Calculated properties

1. sinoite (Si2N2O), C_N–V_N, charge +3, spin 1/2, about C1 symmetry, nucleus: N with 3 Si at 1.64 to 1.76 Å, 2.88 Å from the atom with the most spin: HSE06 net p spin on the atom (in its PAW sphere) 0.022 electrons
2. non-crystalline InGaZnO4 formed by cooling at 270 kelvin per picosecond, O atom (bonded to 2 In and 1 Ga; to 3 In and 1 Ga without the defect; 3.22 Å from the defect) at an O vacancy holding two H (charge +2; as one H on metal and a hydroxyl; the missing O was bonded to 2 In and 1 Ga; nearest metals Ga at 1.8 Å, In at 2.4 Å, Zn at 2.9 Å, In at 3.0 Å and In at 3.7 Å): HSE06 on r2SCAN geometries (remark: such values missed their lab check; a learned potential made the glass) quadrupole coupling C_Q of ¹⁷O 4.38 MHz
3. rutile SnO2 [P42/mnm], Cu on Sn's site, in its lowest form at each charge: HSEsol (remark: the supercell may bias an open shell's anisotropy; not checked against measurements) slope of the formation energy with tensile biaxial strain in the (001) plane (charge +1, Fermi level at the valence band top) 15 meV/%, slope of the formation energy with tensile strain under uniaxial stress along [100] (charge +1, Fermi level at the valence band top) 3 meV/%
4. β-Si3N4(0001) surface terminated with 6.0 OH nm⁻² and 6.0 NH nm⁻², reaction O-H* + Ru(cymene)(chd) → O-Ru(cymene)(chd·H)* (Ru(cymene)(chd) = (1,3-cyclohexadiene)(p-cymene)ruthenium), 1.50 nm² periodic slab model: HSE06-D3(BJ)//r2SCAN+rVV10 (remark: not checked against measurements; the slab has a lower form) reaction energy (from the separated reactants to the adsorbed products) -0.31 eV
5. Sb substituted at the Ta position in non-crystalline Ta36Si14N50, mean across local environments, one per site: r²SCAN (remark: not checked against measurements; a learned potential made the glass; the glass settled further at some sites; only 1 site gave a value) substitution energy (against bulk Sb and bulk Ta) 3.81 eV
6. 2H-MoSe2 [P63/mmc], In_Mo center: r2SCAN+rVV10 Bader charge of the In atom (defect charge +1) 1.14 e, Bader charge of the In atom (defect charge -2) 1.19 e
7. wurtzite GaN with B on 6.25% of the cation sites, stress-free, one quasi-random Ga45B3N48 cell: PBEsol (remark: not checked against measurements) longitudinal sound speed along c at open circuit 8.13 km/s
8. free-standing wz-ZnO(11-20) (bulk space group P6_3mc, thickness of 14 cation layers), pristine surface: r2SCAN+rVV10 (remark: not checked against measurements) surface energy (mean of both faces) 1.35 J/m², energy relative to the bulk wurtzite (P63mc) phase 174.9 meV per cation, magnitude of the difference between its faces' vacuum levels 0.01 eV
9. gaseous GeCl3(dmp)⁺, doublet, cation of: trichloro(3-dimethylaminopropyl)germane: ωB97X-D3(BJ) Hirshfeld charge on the Ge atom 0.42 e, least positive Hirshfeld charge on one Cl atom -0.12 e, most positive Hirshfeld charge on one Cl atom -0.08 e, Hirshfeld charge on the 3-dimethylaminopropyl ligand 0.89 e, Hirshfeld spin population on the Ge atom 0.00, lowest Hirshfeld spin population on one Cl atom 0.00
10. adsorbed BF3 on the NH-terminated TiN(111) surface, with NH groups occupying all of the next N positions, coverage 1.08 × 10¹⁴ cm⁻², molecular state: r2SCAN+rVV10 (remark: an idealized termination) deformation energy of the surface 1.19 eV, deformation energy of the adsorbate 1.97 eV, interaction energy of the deformed adsorbate and surface -4.03 eV, nonlocal dispersion term of the adsorption energy -0.24 eV, zero-point energy change on adsorption 0.02 eV, highest harmonic wavenumber of the adsorbate 1071 cm-1
11. non-crystalline In–Ga–Zn oxide with [In]:[Ga]:[Zn] = 4:1:1, In atom (bonded to 6 O; to 5 O without the defect; 3.80 Å from the defect) at an O vacancy (charge +2; the missing O was bonded to 2 In, 1 Ga and 1 Zn; nearest metals Ga at 2.3 Å, In at 2.3 Å, In at 2.5 Å, Zn at 2.7 Å and In at 3.6 Å): HSE06 on r2SCAN geometries (remark: such values missed their lab check, which had only other elements; a learned potential made the glass; includes a lasting rearrangement of the glass; the sign means little, as η is near 1) quadrupole coupling C_Q of ¹¹⁵In 145 MHz
12. the gas-phase ion-pair formation e⁻ + CF3CH2CH3 → CF3CH2⁻ + CH3⁺ + e⁻, parent molecule: 1,1,1-trifluoropropane: ωB97M-V//ωB97X-D3(BJ) (remark: not checked against measurements) thermochemical threshold energy at 0 K 12.25 eV
13. a single Mo adatom on Cu(100) with Ga in a quarter of its top layer: transition-state theory on RPBE with r2SCAN+rVV10's prefactor (remark: not checked against measurements; the adatom is metastable, as it's lower once it enters or rearranges the surface; the added element's arrangement is assumed) rate per path of hopping in the easiest direction (25 °C) 28000 s⁻¹, rate per path of hopping in the easiest direction (100 °C) 1.1e+06 s⁻¹, rate per path of hopping in the easiest direction (250 °C) 7.4e+07 s⁻¹, rate per path of hopping in the easiest direction (400 °C) 7.6e+08 s⁻¹
14. α-cristobalite SiO2(101) terminated by 4.9 non-geminal single silanol groups per nm², reaction O-Hf(C5H5)(NMe2)2* + O3 → O-Hf(C5H5)(NMe2)(NMeCH2-OOOH)* (oxidant's insertion; following O-H* + HfCp(NMe2)3 → O-Hf(C5H5)(NMe2)2* + HNMe2; the grafted Hf is bonded to one O of the surface), 1.63 nm² simulation cell: HSE06-D3(BJ)//r2SCAN+rVV10 (remark: not checked against measurements; an electron probably moves on adsorption; the surface has already gained unpaired spins) adsorption energy before reaction (negative if bound) -0.78 eV
15. La2Al2I [P63/mmc], r2SCAN structure: r2SCAN with spin–orbit coupling + Boltzmann transport with a constant mean free path (remark: not checked against measurements; without dispersion, so weakly bound layers or chains may lie too far apart) transverse orbital magnetoresistance Δρ/ρ (averaged over three axes, with field times mean free path at 100 T nm) 2.8 %, transverse orbital magnetoresistance Δρ/ρ (averaged over three axes, with field times mean free path at 1000 T nm) 81 %, longitudinal orbital magnetoresistance Δρ/ρ (averaged over three axes, with field times mean free path at 100 T nm) 0.41 %, longitudinal orbital magnetoresistance Δρ/ρ (averaged over three axes, with field times mean free path at 1000 T nm) 10 %
16. 2-atom Zn nucleus on a W(110) substrate, most stable three-dimensional or standing geometry: r2SCAN+rVV10 shortest Zn-Zn distance within the cluster 2.45 Å, shortest distance to a surface W atom 2.58 Å, net Bader charge on the cluster 0.06 e, net Hirshfeld spin moment on the cluster 0.0 μB, adhesion energy against the free cluster frozen in this shape (positive if bound) 2.74 eV
17. BBB on Si-terminated MnP-type RhSi(011), axes b < a < c: rev-vdW-DF2 (remark: this method missed its lab check) formation energy (against BH3(g) and H2(g)) -1.22 eV
18. Ni at the Σ11 (113)[1-10] STGB of Rh (fcc), substituted for Rh, areal solute concentration 2.78 atoms/nm²: LDA + Landauer transport (remark: the same calculation in r2SCAN missed its lab check on pure metals' clean boundaries; what a magnetic solute adds depends strongly on the functional; the functionals differ on the solute's moment; may not be converged; its magnetic state is unsure) specific resistance added to the clean boundary's 0.035 fΩ m², specific resistance 0.236 fΩ m², mean electron reflection probability 35.7 %, Landauer conductance per area 1.511 ×10¹⁵ S/m²
19. Si(100)-(2×1), with one H on each dimer atom, etch step (*Si)2(*SiH)SiH + H2O(g) → (*Si)(*SiH)SiH(OH) + *SiH (H2O breaking the Si-Si back bond), 1.18 nm² cell: ωB97M-V//r2SCAN+rVV10 (remark: r2SCAN+rVV10 missed its lab check on barriers) activation barrier (from the adsorbed state) 1.72 eV, transition-state energy (relative to the separated reactants) 1.45 eV, reverse barrier 1.56 eV, overall barrier (largest rise from any state to a later one) 1.72 eV
20. gaseous NbOCl3, name: trichlorooxoniobium: ωB97M-V//ωB97X-D3(BJ) change in the cation's energy on relaxing from the neutral's geometry -0.48 eV, change in the anion's energy on relaxing from the neutral's geometry -0.58 eV
21. amorphous Ga-Zn oxide (Ga:Zn = 1:1), O atom (bonded to 1 Ga and 3 Zn; 2.93 Å from the defect) at interstitial H (charge -1; as H on metal; nearest metals Zn at 1.7 Å, Zn at 1.9 Å, Zn at 2.3 Å, Zn at 2.8 Å and Zn at 3.0 Å): LAK on r2SCAN geometries (remark: such values missed their lab check; a learned potential made the glass; usually not the lowest form at this charge; includes a lasting rearrangement of the glass) quadrupole coupling C_Q of ¹⁷O 2.28 MHz
22. HfO2(001) (monoclinic, fluorinated, bridging F: 7.6 nm⁻²), surface Hf atom (bonded to 4 O and 2 F, and to Cl of the adsorbate; 0.9 Å below the adsorbate-free surface's top heavy atom) beside reacted SiMe3Cl (split into C3H9Si (on O) and Cl (on Hf)), areal coverage of 0.95 per square nanometer: r2SCAN+rVV10 (remark: one of several forms of this termination; the surface is metastable, as it has a lower form; other products may be lower) shortest bond length Hf-O 2.04 Å, longest bond length Hf-O 2.31 Å, shortest bond length Hf-F 2.09 Å, longest bond length Hf-F 2.10 Å, bond length Hf-Cl (to the adsorbate) 2.42 Å
23. MoSi2 [I4/mmm], Pt on Mo's site, rich limits set by the pure elements or spontaneous vacancies, ignoring other compounds: RPBE on r2SCAN geometries (remark: not checked against measurements; may not be converged with the cell's size) solution energy (Mo-rich, Pt from bulk Pt) 1.94 eV, solution energy (Si-rich, Pt from bulk Pt) 0.56 eV
24. Mo [Im-3m], Pt migration by the vacancy mechanism, path: the lowest for long-range travel, on Mo's site, paired with a vacancy of Mo: PBEsol (remark: a rival form or path lies close; this method missed its lab check) migration volume (positive if pressure raises the barrier) 0.3 Å³, slope of the migration barrier with tensile biaxial strain in the (110) plane (minimum over orientations) -84 meV/%, slope of the migration barrier with tensile biaxial strain in the (110) plane (maximum over orientations) 35 meV/%, slope of the migration barrier with tensile strain under uniaxial stress along [100] (minimum over orientations) -52 meV/%, slope of the migration barrier with tensile strain under uniaxial stress along [100] (maximum over orientations) 22 meV/%
25. gas-phase electron-impact dissociative ionization e + HfF2Cl → HfF2⁺ + Cl + 2e: r2SCAN-D4//ωB97X-D3(BJ) (remark: not checked against measurements) thermochemical threshold energy at 0 K 12.85 eV
26. F-43m InP containing 3.1×10²⁰ cm⁻³ of C_P defects (1.56% of P sites), host at its undoped r2SCAN+rVV10 lattice constants, with regularly spaced neutral dopants: r²SCAN (remark: not checked against measurements) mean linear lattice strain if the cell were freed -0.218 %, linear lattice strain per dopant density -7.12 Å³, calculated change in the band gap from the dopants' lattice strain alone 0.038 eV
27. gas-phase reaction W(OMe)6 → WH(OMe)5 + HCHO: CCSD(T)//PBE0-D3(BJ) (remark: not checked against measurements) reaction enthalpy at 298 K 187.3 kJ/mol
28. amorphous Al2O3 surface with OH at an areal density of 7.2 nm⁻², N atom (bonded to 2 H and N; donating an H bond to O) of intact adsorbed N2H4, areal coverage of 0.90 per square nanometer: HSE06 ΔSCF on r2SCAN+rVV10 geometries (remark: one small patch, and a learned potential made the glass; the surface is metastable, as it has a lower form) core-level N 1s binding energy (from the vacuum level of the adsorbate-free surface, calibrated to one measured line) 406.32 eV
29. non-crystalline In–Ga–Zn oxide with [In]:[Ga]:[Zn] = 10:1:1, O atom (bonded to 2 In and 1 Ga; 3.03 Å from the defect) at an O vacancy holding one H (charge -1; as H on metal; the missing O was bonded to 3 In and 1 Zn; nearest metals In at 1.7 Å, In at 2.0 Å, In at 2.3 Å, In at 3.5 Å and In at 3.9 Å): LAK on r2SCAN geometries (remark: such values missed their lab check; a learned potential made the glass; it may ionize in a larger cell; metals trap two of the electrons, and in HSE06 such forms are almost never as stable as charge +1) quadrupole coupling C_Q of ¹⁷O 4.05 MHz
30. Al(acac)(CH3CH(CH2)CH3)2 on the mixed Al/Sc termination of Al3Sc(111), acac: acetylacetonate: rev-vdW-DF2 zero-point energy change on adsorption -0.06 eV, net Bader charge on the adsorbate -1.75 e, work function change on adsorption (one adsorbate per 2.03 nm²) -0.54 eV, highest harmonic wavenumber of the adsorbate 3063 cm-1
31. amorphous In-Ga oxide (In:Ga = 3:1), O atom (bonded to 1 In and 2 Ga; 3.98 Å from the defect) at an O vacancy (charge +2; the missing O was bonded to 4 In and 1 Ga; nearest metals Ga at 2.2 Å, In at 2.2 Å, In at 2.4 Å, In at 2.5 Å and In at 2.6 Å): HSE06 on r2SCAN geometries (remark: such values missed their lab check; a learned potential made the glass; includes a lasting rearrangement of the glass) quadrupole coupling C_Q of ¹⁷O 6.42 MHz
32. OsAl [Pm-3m], r2SCAN structure: r2SCAN with spin–orbit coupling + Boltzmann transport with a constant mean free path (remark: not checked against measurements) transverse orbital magnetoresistance Δρ/ρ (averaged over three axes, with field times mean free path at 100 T nm) 0.22 %, transverse orbital magnetoresistance Δρ/ρ (averaged over three axes, with field times mean free path at 1000 T nm) 12 %, longitudinal orbital magnetoresistance Δρ/ρ (averaged over three axes, with field times mean free path at 100 T nm) 0.035 %, longitudinal orbital magnetoresistance Δρ/ρ (averaged over three axes, with field times mean free path at 1000 T nm) 1.4 %